Calculated properties

With r2SCAN, we obtain for a Cu12VAs3S16(11-20) slab (space group R3c) a work function of 5.48 eV.

With r2SCAN, we obtain for the (001) surface of VFe2B4 (space group Immm) a work function of 4.24 eV.

Calculations on a CaMo6S8(11-20) slab (space group R-3) with r2SCAN yield a work function of 5.28 eV.

With r2SCAN, we obtain for the (120) surface of ZrTiSi2 (space group Pmn21) a work function of 4.25 eV.

With r2SCAN, we obtain for a TiCoB3(131) slab (space group Cmcm) (spin polarization neglected) a work function of 4.80 eV.

Calculations on a MgZnGa(11-2) slab (space group C2/m) with r2SCAN yield a work function of 3.97 eV.

Calculations on an InSnBi(302) slab (space group Pnma) with r²SCAN+rVV10 yield a work function of 4.17 eV.

With r2SCAN, we obtain for a Pd5Si2(311) slab (space group C2/c) a work function of 4.68 eV.